DFT results

Q: What does r2SCAN give for an O atom (bonded to 1 In, 1 Ga and 1 Zn; to 1 In, 2 Ga and 1 Zn without the defect; 1.93 Å from the defect) at an O vacancy (charge +2; the missing O was bonded to 1 Ga and 2 Zn; nearest metals Ga at 2.0 Å, Zn at 2.1 Å, Zn at 2.7 Å, Ga at 3.1 Å and Ga at 3.1 Å) in non-crystalline InGaZnO4 formed by cooling at 3 kelvin per picosecond (remark: such values missed their lab check; a learned potential made the glass; the structure isn't a minimum in HSE06; includes a lasting rearrangement of the glass; the sign means little, as η is near 1)?
A: The C_Q(¹⁷O) is -4.16 MHz and the quadrupole asymmetry parameter η is 0.97.